Relaxed structures from a DFT study of an O vacancy near the interface of SiO2 on the polar faces of Al0.25Ga0.75N

They can include metastable forms and reference structures, such as a clean host or a free molecule. Learned potentials proposed many of the starting structures, and made any amorphous part.

A periodic cell (Al20Ga59H6N75O72Si33, charge +1, net moment 1 μB), relaxed in r2SCAN:
265
Lattice="11.4786 0 0 -0.4415 11.4701 0 0.8757 -0.6175 24.9292" pbc="T T T"
N 2.278 8.868 0.437
N 8.486 7.18 0.493
N 4.62 11.078 0.587
N 9.402 4.166 0.683
N 3.284 5.734 0.72
N 0.153 6.462 0.698
N 5.408 7.949 0.68
N 1.871 0.412 0.839
N 1.03 3.404 0.842
N 6.238 4.908 0.756
N 10.756 9.58 0.834
N 7.781 10.334 0.826
N 10.364 1.138 0.919
N 7.223 1.913 0.866
N 4.128 2.712 0.968
Ga 10.283 7.726 1.235
Ga 4.092 9.318 1.228
Ga 3.736 0.864 1.318
Ga 11.15 4.709 1.342
Ga 8.03 5.413 1.268
Ga 1.909 7.039 1.278
Ga 7.215 8.526 1.307
Al 1.039 10.082 1.317
Ga 6.796 0.098 1.358
Al 0.585 1.665 1.448
Ga 9.01 2.402 1.408
Ga 2.777 3.987 1.437
Al 5.013 6.186 1.383
Al 9.477 10.865 1.438
Ga 5.909 3.18 1.506
N 8.03 5.462 3.246
N 10.269 7.737 3.208
N 4.097 9.241 3.217
N 1.095 9.999 3.209
N 6.769 0.101 3.299
N 3.717 0.868 3.282
N 0.622 1.657 3.31
N 8.971 2.419 3.346
N 11.165 4.706 3.281
N 4.999 6.234 3.278
N 1.966 7.032 3.253
N 7.152 8.498 3.251
N 9.438 10.807 3.306
N 5.906 3.22 3.414
N 2.8 4.015 3.363
Ga 1.942 0.348 3.887
Ga 10.32 1.138 3.929
Ga 4.117 2.671 3.947
Ga 1.024 3.449 3.948
Ga 9.388 4.223 3.929
Al 6.313 4.99 3.926
Al 3.256 5.765 3.914
Ga 0.156 6.496 3.878
Ga 8.508 7.236 3.893
Al 5.418 8.002 3.869
Al 2.376 8.775 3.891
Ga 10.771 9.515 3.872
Ga 7.655 10.286 3.918
Ga 4.567 11.037 3.92
Ga 7.207 1.889 3.97
N 1.93 0.356 5.826
N 6.318 4.989 5.818
N 3.225 5.775 5.812
N 0.182 6.467 5.847
N 8.517 7.26 5.843
N 5.408 8.042 5.777
N 2.398 8.754 5.812
N 10.769 9.527 5.815
N 10.313 1.129 5.86
N 7.186 1.854 5.901
N 4.108 2.666 5.882
N 0.988 3.46 5.876
N 9.437 4.23 5.872
N 7.615 10.322 5.869
N 4.592 11.022 5.881
Al 1.921 6.999 6.428
Ga 9.422 10.799 6.443
Al 6.76 0.102 6.481
Ga 3.695 0.859 6.476
Ga 0.608 1.641 6.472
Ga 8.975 2.413 6.458
Ga 5.892 3.202 6.49
Ga 2.775 3.976 6.458
Al 11.177 4.713 6.455
Ga 8.073 5.477 6.517
Ga 5.004 6.262 6.507
Ga 10.296 7.754 6.457
Ga 7.17 8.519 6.496
Al 4.136 9.269 6.455
Ga 1.051 10.046 6.459
N 11.178 4.687 8.338
N 1.925 6.978 8.33
N 6.755 0.121 8.372
N 3.667 0.904 8.425
N 0.641 1.597 8.412
N 8.97 2.4 8.376
N 5.859 3.239 8.443
N 2.805 3.936 8.392
N 10.27 7.777 8.401
N 4.172 9.242 8.368
N 1.06 10.109 8.43
N 9.426 10.787 8.376
N 8.029 5.455 8.467
N 5.054 6.258 8.5
N 7.129 8.491 8.459
Al 4.111 2.691 8.942
Ga 0.115 6.479 8.95
Ga 2.379 8.771 8.925
Al 1.953 0.396 9.032
Ga 10.302 1.119 8.972
Ga 7.201 1.92 9.023
Ga 1.026 3.411 9.035
Ga 9.412 4.181 9.018
Ga 3.268 5.7 9.041
Ga 10.754 9.547 9.048
Ga 7.648 10.294 8.996
Ga 4.555 11.059 9.019
Al 6.315 4.961 9.133
Ga 8.509 7.248 9.103
Al 5.419 8.018 9.154
N 4.077 2.736 10.779
N 10.295 1.134 10.877
N 9.429 4.116 10.93
N 0.152 6.505 10.875
N 2.353 8.711 10.88
N 7.682 10.297 10.913
N 1.982 0.414 10.988
N 7.247 1.922 10.979
N 0.988 3.329 10.978
N 3.198 5.737 11.032
N 8.534 7.244 11.045
N 10.791 9.584 11.043
N 4.531 11.039 10.989
N 6.312 4.935 11.093
N 5.345 8.08 11.145
Al 1.871 6.97 11.213
Ga 1.126 10.076 11.439
Ga 6.782 0.117 11.512
Ga 3.807 1.005 11.515
Ga 11.192 4.687 11.52
Ga 9.415 10.847 11.523
Al 0.543 1.567 11.558
Al 9.011 2.384 11.553
Ga 5.81 3.088 11.573
Ga 2.744 3.9 11.656
Ga 8.153 5.411 11.665
Ga 10.32 7.749 11.742
Ga 7.218 8.541 11.678
Al 3.966 9.357 11.672
Ga 4.978 6.217 11.805
O 5.04 1.941 13.023
O 2.93 9.76 13.147
O 11.713 1.009 13.184
H 2.788 3.765 13.173
O 6.901 -0.124 13.284
O 9.282 2.146 13.25
O 11.371 5.135 13.268
H 10.535 7.877 13.254
O 8.67 5.232 13.387
O 7.556 8.895 13.45
O 5.013 5.97 13.632
O 9.091 11.047 13.674
Si 10.284 1.097 13.939
Si 7.523 10.398 14.009
Si 10.064 5.222 14.191
Si 5.173 2.214 14.635
O 3.277 7.615 14.595
Si 3.108 9.209 14.683
O 6.332 3.375 14.766
Si 4.137 6.284 14.947
O 3.701 2.634 15.169
O 10.148 3.998 15.243
O 2.987 5.159 15.214
O 10.06 6.539 15.178
O 4.485 9.863 15.172
O 5.59 0.95 15.541
O 10.582 1.433 15.493
O 7.024 10.502 15.555
O 1.128 3.183 15.707
O 1.863 9.464 15.697
Si 2.664 3.692 15.81
O 7.707 5.565 15.898
Si 5.479 10.888 15.906
Si 11.034 2.92 16.017
Si 7.084 4.043 16.046
Si 8.912 6.637 16.29
O 4.993 6.519 16.354
O 8.608 8.232 16.561
O 10.894 9.634 16.599
O 8.111 2.982 16.701
Si 0.962 9.36 17.038
O 5.903 4.216 17.156
O 2.947 3.773 17.385
Si 9.473 9.356 17.357
O 5.16 10.645 17.47
O 10.579 3.011 17.589
Si 5.558 5.708 17.671
O 9.434 6.139 17.747
O 8.609 10.696 17.683
O 1.051 7.912 17.839
Si 9.012 2.94 18.054
O 1.515 10.529 18.052
O 6.875 6.257 18.497
Si 3.098 4.565 18.753
O 4.377 5.572 18.774
O 9.952 8.893 18.845
O 8.746 1.575 18.852
Si 8.386 5.744 18.918
Si 5.558 -0.36 18.993
Si 8.589 -0.002 19.046
O 1.833 5.558 18.989
O 4.809 1.063 19.127
O 8.52 4.132 19.052
Si 1.344 0.019 19.239
Si 1.281 7.054 19.204
O 7.075 -0.336 19.503
O 3.269 3.346 19.799
O 4.281 9.91 19.832
O 2.466 7.931 19.976
O 2.477 0.802 20.108
Si 3.747 1.836 20.107
O 11.521 6.863 20.228
Si 10.178 9.776 20.198
O 8.857 6.457 20.287
O 11.663 10.437 20.281
O 9.091 10.958 20.263
Si 3.485 8.87 20.683
Si 10.138 7.078 21.056
O 10.013 8.665 21.334
O 4.494 2.005 21.512
O 5.745 -0.249 22.138
O 3.657 8.634 22.215
Si 5.294 1.204 22.643
O 10.087 6.428 22.563
O 6.117 8.643 23.133
O 1.563 7.335 23.214
O 5.349 4.178 23.259
O 11.492 4.28 23.277
O 2.755 4.729 23.321
O 6.51 1.944 23.412
O 10.193 1.93 23.37
O 8.792 4.139 23.39
O 7.381 6.255 23.395
O 8.217 -0.574 23.524
O 1.531 0.89 23.486
O 4.672 6.618 23.522
O 2.098 9.922 23.532
O 8.727 8.316 23.567
Si 2.686 8.395 23.59
O 10.347 10.345 23.591
Ga 6.032 10.38 23.557
O 4.109 0.766 23.734
Ga 1.189 5.583 23.685
Si 8.946 6.725 23.685
Si 10.215 3.473 23.798
Ga 7.033 3.745 23.75
Si 6.143 7.248 23.839
Ga 11.265 0.597 23.875
Si 4.201 5.081 23.853
Si 2.726 -0.01 24.019
Si 8.875 9.849 23.982
H 1.935 2.781 24.746
H 11.566 9.061 24.742
H 8.053 1.278 24.769
H 5.083 2.148 24.885

A periodic cell (Al20Ga59H6N75O72Si33), relaxed in r2SCAN:
265
Lattice="11.4786 0 0 -0.4415 11.4701 0 0.8757 -0.6175 24.9292" pbc="T T T"
N 2.264 8.885 0.415
N 8.471 7.185 0.499
N 4.605 11.089 0.578
N 9.388 4.174 0.692
N 3.268 5.751 0.719
N 0.137 6.474 0.699
N 5.393 7.958 0.673
N 1.016 3.423 0.847
N 6.223 4.921 0.761
N 10.736 9.591 0.838
N 7.769 10.344 0.836
N 1.868 0.443 0.85
N 10.354 1.147 0.921
N 7.21 1.924 0.869
N 4.112 2.725 0.961
Ga 10.27 7.738 1.229
Ga 4.066 9.327 1.201
Ga 6.778 0.105 1.342
Ga 3.729 0.875 1.31
Ga 11.138 4.726 1.337
Ga 8.016 5.422 1.268
Ga 1.895 7.07 1.253
Ga 7.198 8.534 1.297
Al 1.031 10.097 1.281
Al 0.573 1.681 1.444
Ga 8.998 2.409 1.404
Ga 2.765 4.006 1.428
Al 4.996 6.202 1.375
Al 9.465 10.876 1.436
Ga 5.894 3.19 1.5
N 8.02 5.473 3.249
N 1.955 7.046 3.245
N 10.258 7.749 3.208
N 7.141 8.508 3.249
N 4.087 9.253 3.209
N 1.085 10.013 3.193
N 6.759 0.112 3.294
N 3.711 0.881 3.28
N 0.611 1.671 3.31
N 8.96 2.429 3.347
N 11.155 4.718 3.283
N 4.989 6.246 3.275
N 9.428 10.819 3.308
N 5.895 3.231 3.412
N 2.791 4.027 3.36
Ga 1.933 0.357 3.872
Ga 10.311 1.149 3.924
Ga 4.106 2.682 3.941
Ga 1.015 3.462 3.942
Ga 9.378 4.234 3.923
Al 6.302 5.003 3.919
Al 3.244 5.78 3.903
Ga 0.149 6.51 3.869
Ga 8.498 7.249 3.888
Al 5.406 8.016 3.86
Al 2.366 8.789 3.876
Ga 10.767 9.527 3.859
Ga 7.644 10.297 3.909
Ga 4.558 11.045 3.91
Ga 7.195 1.897 3.962
N 1.925 0.366 5.817
N 6.31 5.001 5.814
N 3.218 5.786 5.807
N 0.175 6.479 5.844
N 8.51 7.272 5.842
N 5.4 8.053 5.773
N 2.391 8.766 5.804
N 10.764 9.538 5.808
N 10.307 1.139 5.858
N 7.178 1.863 5.898
N 4.101 2.677 5.88
N 0.982 3.471 5.873
N 9.43 4.24 5.869
N 7.609 10.333 5.866
N 4.585 11.032 5.877
Ga 8.968 2.423 6.45
Al 11.171 4.725 6.448
Al 1.915 7.012 6.42
Al 4.128 9.28 6.449
Ga 9.417 10.806 6.437
Al 6.752 0.112 6.476
Ga 3.688 0.867 6.469
Ga 0.604 1.649 6.465
Ga 5.885 3.212 6.482
Ga 2.769 3.988 6.45
Ga 8.066 5.489 6.511
Ga 4.996 6.274 6.501
Ga 10.291 7.767 6.451
Ga 7.161 8.53 6.491
Ga 1.046 10.057 6.452
N 11.175 4.697 8.332
N 1.922 6.99 8.324
N 6.75 0.129 8.37
N 3.665 0.911 8.423
N 0.642 1.604 8.408
N 8.968 2.408 8.369
N 5.857 3.25 8.437
N 2.803 3.947 8.387
N 10.267 7.791 8.397
N 4.168 9.253 8.365
N 1.059 10.119 8.424
N 9.426 10.793 8.372
N 8.025 5.466 8.463
N 5.05 6.269 8.498
N 7.122 8.501 8.457
Al 4.108 2.7 8.935
Ga 0.113 6.49 8.942
Ga 2.375 8.783 8.926
Al 1.952 0.401 9.034
Ga 10.301 1.126 8.964
Ga 7.199 1.93 9.015
Ga 1.024 3.42 9.025
Ga 9.409 4.19 9.011
Ga 3.264 5.711 9.037
Ga 7.647 10.303 8.991
Ga 4.551 11.066 9.023
Al 6.311 4.973 9.129
Ga 8.506 7.26 9.097
Ga 10.758 9.559 9.054
Al 5.412 8.03 9.155
N 4.079 2.747 10.771
N 10.297 1.14 10.868
N 9.429 4.123 10.921
N 0.149 6.515 10.865
N 2.353 8.718 10.878
N 7.684 10.305 10.906
N 1.988 0.419 10.988
N 7.249 1.931 10.967
N 0.988 3.337 10.968
N 3.196 5.747 11.029
N 8.532 7.256 11.038
N 4.528 11.042 11.001
N 6.311 4.947 11.091
N 10.802 9.595 11.051
Al 1.868 6.978 11.212
N 5.338 8.093 11.15
Ga 6.785 0.127 11.509
Ga 3.811 1.02 11.519
Al 0.546 1.573 11.546
Al 9.014 2.389 11.544
Ga 11.193 4.696 11.511
Ga 1.141 10.083 11.49
Ga 9.419 10.854 11.526
Ga 5.814 3.097 11.567
Ga 2.743 3.909 11.648
Ga 8.156 5.422 11.658
Ga 10.32 7.759 11.739
Ga 7.215 8.553 11.675
Al 3.95 9.364 11.691
Ga 4.975 6.227 11.812
O 5.056 1.942 13.006
O 11.723 1.011 13.17
O 9.291 2.144 13.237
H 2.791 3.767 13.163
O 2.842 9.756 13.16
O 6.939 -0.092 13.277
O 11.39 5.154 13.252
H 10.53 7.879 13.252
O 8.694 5.256 13.372
O 7.56 8.909 13.443
O 5.011 5.99 13.637
O 9.112 11.046 13.661
Si 10.296 1.099 13.93
Si 7.538 10.41 14.009
Si 10.085 5.232 14.182
Si 5.197 2.225 14.622
O 3.283 7.635 14.604
O 6.36 3.386 14.73
Si 3.11 9.23 14.715
Si 4.132 6.295 14.959
O 3.719 2.651 15.125
O 4.526 9.904 15.05
O 10.163 3.986 15.203
O 2.98 5.167 15.192
O 10.092 6.533 15.183
O 5.614 0.966 15.53
O 10.594 1.432 15.48
O 7.041 10.518 15.55
O 1.14 3.18 15.656
Si 2.673 3.692 15.786
O 1.976 9.493 15.842
O 7.731 5.578 15.876
Si 5.486 10.895 15.888
Si 11.053 2.922 15.995
Si 7.106 4.055 16.021
Si 8.941 6.638 16.296
O 4.982 6.507 16.367
O 8.679 8.238 16.567
O 11.001 9.591 16.629
O 8.136 2.99 16.667
O 5.915 4.207 17.116
Si 1.039 9.298 17.169
O 2.954 3.745 17.351
Si 9.566 9.35 17.368
O 5.123 10.602 17.418
O 10.601 3.027 17.56
O 8.704 10.696 17.648
Si 5.542 5.676 17.682
O 9.435 6.117 17.75
O 1.095 7.811 17.881
Si 9.033 2.932 18.025
O 1.515 10.397 18.285
O 6.872 6.218 18.493
O 8.796 1.559 18.808
Si 3.084 4.486 18.755
O 4.37 5.482 18.773
Si 8.382 5.713 18.916
O 10.025 8.902 18.864
Si 8.618 -0.017 18.998
O 8.521 4.101 19.035
O 1.797 5.434 19.016
Si 5.118 10.958 18.989
O 4.756 0.897 19.165
Si 1.363 6.973 19.274
O 7.102 -0.344 19.392
O 3.256 3.233 19.75
O 4.472 9.692 19.792
Si 1.597 10.695 19.912
O 2.587 7.735 20.011
Si 3.739 1.742 20.124
O 2.431 0.774 20.238
Si 10.155 9.765 20.242
O 8.868 6.397 20.289
O 11.542 6.843 20.269
O 9.066 10.943 20.253
O 11.59 10.441 20.495
Si 3.179 9.129 20.626
Si 10.14 7.047 21.054
O 9.912 8.62 21.333
O 4.534 2.03 21.496
O 5.782 -0.217 22.107
O 3.553 8.729 22.182
Si 5.304 1.216 22.63
O 10.076 6.416 22.577
O 6.115 8.648 23.128
O 1.498 7.364 23.238
O 5.325 4.176 23.272
O 11.485 4.277 23.295
O 2.73 4.744 23.331
O 10.167 1.933 23.389
O 6.501 1.956 23.437
O 8.778 4.145 23.402
O 7.369 6.256 23.396
O 8.197 -0.567 23.547
O 1.521 0.943 23.517
O 4.661 6.623 23.512
Si 2.643 8.442 23.512
Ga 6.009 10.379 23.524
O 8.714 8.318 23.594
O 1.969 9.943 23.609
O 10.328 10.353 23.592
O 4.105 0.741 23.706
Ga 1.165 5.609 23.672
Si 8.933 6.727 23.687
Si 10.2 3.478 23.805
Ga 7.015 3.76 23.75
Si 4.182 5.098 23.846
Si 6.125 7.254 23.823
Ga 11.255 0.603 23.866
Si 2.705 0.01 24.024
Si 8.858 9.856 23.988
H 1.917 2.796 24.75
H 11.552 9.066 24.746
H 8.038 1.291 24.772
H 5.075 2.161 24.878

A periodic cell (Al20Ga59H6N75O72Si33, charge +1, net moment 1 μB), relaxed in r2SCAN:
265
Lattice="11.4786 0 0 -0.4415 11.4701 0 0.8757 -0.6175 24.9292" pbc="T T T"
N 2.265 8.884 0.42
N 8.473 7.186 0.502
N 4.607 11.089 0.579
N 9.392 4.174 0.686
N 3.271 5.748 0.717
N 0.141 6.473 0.696
N 5.394 7.96 0.672
N 1.863 0.432 0.839
N 1.019 3.417 0.841
N 6.228 4.921 0.761
N 10.742 9.592 0.831
N 7.77 10.345 0.825
N 10.355 1.146 0.915
N 7.213 1.923 0.866
N 4.115 2.725 0.968
Ga 10.273 7.738 1.233
Ga 4.075 9.328 1.215
Ga 3.727 0.876 1.317
Ga 11.14 4.722 1.34
Ga 8.02 5.42 1.274
Ga 1.897 7.058 1.266
Ga 7.2 8.536 1.302
Al 1.029 10.095 1.302
Ga 6.782 0.108 1.351
Al 0.574 1.679 1.447
Ga 8.999 2.41 1.405
Ga 2.765 4.003 1.435
Al 5 6.2 1.38
Al 9.466 10.874 1.438
Ga 5.898 3.19 1.505
N 8.02 5.472 3.248
N 1.956 7.045 3.247
N 10.259 7.749 3.207
N 7.14 8.509 3.247
N 4.086 9.253 3.21
N 1.085 10.012 3.2
N 6.758 0.112 3.294
N 3.708 0.88 3.28
N 0.612 1.67 3.308
N 8.961 2.43 3.344
N 11.156 4.718 3.28
N 4.989 6.246 3.275
N 9.428 10.818 3.305
N 5.895 3.231 3.412
N 2.79 4.028 3.362
Ga 1.932 0.358 3.881
Ga 10.309 1.15 3.925
Ga 4.106 2.683 3.943
Ga 1.014 3.463 3.944
Ga 9.379 4.234 3.926
Al 6.302 5.002 3.923
Al 3.245 5.779 3.91
Ga 0.149 6.509 3.873
Ga 8.497 7.248 3.888
Al 5.406 8.014 3.864
Al 2.366 8.788 3.883
Ga 10.764 9.527 3.865
Ga 7.643 10.297 3.912
Ga 4.557 11.046 3.914
Ga 7.196 1.899 3.965
N 1.922 0.366 5.822
N 6.307 5.001 5.815
N 3.216 5.788 5.81
N 0.175 6.479 5.844
N 8.507 7.271 5.838
N 5.397 8.054 5.774
N 2.389 8.767 5.808
N 10.761 9.539 5.81
N 10.304 1.141 5.854
N 7.176 1.865 5.897
N 4.099 2.679 5.879
N 0.98 3.473 5.872
N 9.429 4.242 5.869
N 7.605 10.333 5.863
N 4.582 11.033 5.877
Al 11.169 4.726 6.45
Al 1.914 7.013 6.426
Ga 10.287 7.763 6.446
Ga 9.411 10.811 6.432
Al 6.75 0.114 6.474
Ga 3.687 0.87 6.469
Ga 0.599 1.653 6.463
Ga 8.965 2.425 6.451
Ga 5.883 3.213 6.486
Ga 2.767 3.99 6.453
Ga 8.064 5.488 6.511
Ga 4.995 6.274 6.505
Ga 7.16 8.53 6.49
Al 4.126 9.28 6.452
Ga 1.044 10.057 6.455
N 11.171 4.7 8.333
N 1.919 6.994 8.331
N 6.745 0.132 8.366
N 3.661 0.916 8.419
N 0.634 1.611 8.403
N 8.963 2.412 8.37
N 5.853 3.25 8.44
N 2.801 3.95 8.389
N 10.26 7.785 8.389
N 4.164 9.253 8.367
N 1.053 10.119 8.431
N 9.414 10.801 8.364
N 8.021 5.465 8.462
N 5.046 6.269 8.5
N 7.121 8.501 8.453
Al 4.105 2.703 8.937
Ga 0.109 6.493 8.944
Ga 2.376 8.784 8.932
Al 1.947 0.413 9.016
Ga 10.295 1.131 8.961
Ga 7.194 1.93 9.016
Ga 1.02 3.426 9.024
Ga 9.405 4.193 9.012
Ga 3.262 5.713 9.043
Ga 10.735 9.555 9.025
Ga 7.637 10.305 8.985
Ga 4.548 11.069 9.017
Al 6.308 4.972 9.131
Ga 8.5 7.256 9.095
Al 5.413 8.028 9.153
N 4.073 2.746 10.776
N 10.292 1.146 10.866
N 9.426 4.127 10.924
N 0.147 6.52 10.868
N 2.346 8.733 10.902
N 7.671 10.306 10.9
N 1.974 0.429 10.972
N 7.245 1.929 10.97
N 0.986 3.346 10.967
N 3.192 5.753 11.036
N 8.528 7.25 11.036
N 10.765 9.589 11.017
N 4.524 11.046 10.988
N 6.308 4.944 11.094
N 5.342 8.089 11.142
Al 1.863 6.986 11.222
Ga 1.088 10.093 11.373
Ga 6.774 0.127 11.509
Ga 3.803 1.013 11.505
Al 0.54 1.586 11.541
Al 9.008 2.393 11.543
Ga 11.19 4.701 11.51
Ga 9.403 10.86 11.505
Ga 5.809 3.095 11.566
Ga 2.739 3.912 11.652
Ga 8.152 5.42 11.664
Ga 10.31 7.758 11.733
Ga 7.215 8.549 11.667
Al 3.972 9.367 11.697
Ga 4.975 6.228 11.808
O 5.063 1.938 13.011
O 11.724 1.042 13.171
O 9.277 2.151 13.24
H 2.789 3.76 13.168
H 10.533 7.892 13.244
O 3.034 9.726 13.214
O 6.913 -0.138 13.276
O 11.387 5.149 13.256
O 8.688 5.25 13.384
O 7.586 8.893 13.436
O 5.017 5.996 13.638
O 9.117 11.052 13.63
Si 10.292 1.108 13.917
Si 7.557 10.397 13.988
Si 10.083 5.226 14.184
Si 5.201 2.194 14.625
O 3.271 7.589 14.695
Si 3.191 9.19 14.749
O 6.351 3.366 14.764
Si 4.152 6.259 14.972
O 3.723 2.594 15.156
O 10.173 3.989 15.222
O 3.014 5.117 15.205
O 10.088 6.53 15.189
O 4.587 9.798 15.242
O 5.622 0.923 15.519
O 10.583 1.422 15.476
O 7.11 10.523 15.544
O 1.148 3.151 15.672
Si 2.684 3.651 15.793
O 1.971 9.495 15.8
O 7.737 5.551 15.909
Si 5.563 10.881 15.916
Si 11.055 2.906 15.993
Si 7.113 4.024 16.045
Si 8.944 6.621 16.306
O 5.013 6.464 16.378
O 8.678 8.225 16.589
O 10.981 9.624 16.631
O 8.15 2.959 16.68
Si 1.026 9.283 17.093
O 5.941 4.17 17.167
O 2.956 3.722 17.368
Si 9.548 9.346 17.378
O 5.301 10.672 17.488
O 10.617 2.998 17.569
Si 5.568 5.652 17.696
O 8.668 10.67 17.706
O 9.452 6.118 17.765
O 1.074 7.821 17.849
Si 9.049 2.92 18.034
O 1.558 10.394 18.222
O 6.884 6.21 18.517
Si 3.095 4.493 18.748
O 8.802 1.556 18.837
O 4.382 5.483 18.786
Si 8.397 5.703 18.925
O 10.059 8.902 18.866
Si 5.646 -0.425 19.031
O 8.543 4.093 19.042
O 1.818 5.463 19.006
Si 8.651 -0.012 19.061
O 4.826 0.97 19.172
Si 1.32 6.976 19.233
O 7.155 -0.344 19.561
O 3.243 3.251 19.773
O 4.418 9.793 19.791
Si 1.546 10.788 19.777
O 2.539 7.818 19.953
Si 3.804 1.794 20.136
O 2.513 0.754 20.223
O 9.618 -0.495 20.273
O 8.877 6.394 20.3
O 11.544 6.845 20.261
Si 10.188 9.737 20.251
O 11.676 10.365 20.496
Si 3.321 9.015 20.655
Si 10.145 7.029 21.072
O 9.944 8.61 21.344
O 4.56 2.052 21.516
O 5.739 -0.229 22.136
O 3.598 8.674 22.186
O 10.088 6.411 22.59
Si 5.31 1.221 22.662
O 6.105 8.646 23.119
O 1.529 7.354 23.217
O 5.335 4.175 23.272
O 11.493 4.274 23.283
O 2.741 4.741 23.318
O 10.173 1.935 23.376
O 6.521 1.952 23.44
O 8.786 4.153 23.396
O 7.37 6.257 23.395
O 8.202 -0.576 23.518
O 1.516 0.911 23.483
O 4.66 6.623 23.511
O 2.049 9.945 23.548
Ga 6.017 10.377 23.546
O 8.717 8.313 23.581
Si 2.663 8.421 23.555
O 10.33 10.352 23.573
O 4.092 0.787 23.719
Ga 1.175 5.598 23.68
Si 8.935 6.722 23.696
Si 10.207 3.479 23.802
Ga 7.027 3.765 23.759
Si 4.188 5.092 23.849
Si 6.129 7.254 23.828
Ga 11.251 0.603 23.872
Si 2.711 0.011 24.02
Si 8.862 9.852 23.98
H 1.922 2.796 24.745
H 11.553 9.069 24.74
H 8.04 1.292 24.77
H 5.071 2.167 24.887
